Calculated properties

| crystal | space group | theory | wavenumber of the lowest-lying optical phonon at the Brillouin zone centre (negative if imaginary) [cm^-1] |
|---|---|---|---|
| Zn₄GaSi | Pmmm | PBEsol | 56.79 |